Formula, Space group, Case, Method, Formation energy from the elements [eV atom⁻¹]
AlSiTe, R-3m, -, r²SCAN+rVV10, -0.3
Hf₂ON₂, P1, -, r²SCAN+rVV10, -2.5
Ba24RhV7O40, I-4m2, -, r²SCAN+U, -2.9
CuMgVO₄, Cmcm, -, HSE06, -2.2
LaIr₂B₂C, I4/mmm, -, PBEsol, -0.6
M-type LuTaO4, C2/c, -, r2SCAN, -3.5
Pt5Ge, C2/m, -, r2SCAN, -0.2
Pb₂UTeO₈, P2₁/c, -, r²SCAN+rVV10, -2.0
Be₃₁CrO₃₂, Cm, -, r2SCAN, -2.9
MnNbOF₅·4H₂O, P2₁, -, r²SCAN+U+rVV10, -1.9
PaScRu₂, Fm-3m, -, r²SCAN+rVV10, -0.5
Pt₃Au₂, R-3m, -, r2SCAN, 0.0
Ti₆TaRe₂, C2/m, -, r2SCAN, -0.2
Tl₂SnSeS₂, C2/m, -, r2SCAN, -0.5
Sm₃InS₆, Pnnm, -, r2SCAN, -2.0
Ga₁₅Sn₈TaO₃₂, P1, -, r2SCAN, -1.8
Ta₃MnPt₁₂, Im-3m, -, r2SCAN, -0.7
MgIn₇Si₄F₂₄, P-43m, -, PBE0, -2.6
CaHf₂Ir₃, P4/mmm, -, r2SCAN, -0.9
Hf₆Ni₁₆Si₇, Fm-3m, -, r2SCAN, -0.8
ThBe2, P6/mmm, -, r²SCAN+rVV10, 0.1
LaCu₂Si₂, I4/mmm, -, r2SCAN, -0.6
Y5S6, C2/m, -, r2SCAN, -2.4
FeGe₈As₇Te₂₀, Cm, non-spin-polarized, r²SCAN+rVV10, 0.0